{"formula": "monoclinic La₂PNSe₄", "sg": "P2₁", "xc": "r²SCAN+rVV10", "volume [Å³/atom]": 23.6}
{"formula": "orthorhombic Gd₂TiO₅", "xc": "r2SCAN", "bulk modulus [GPa]": 142}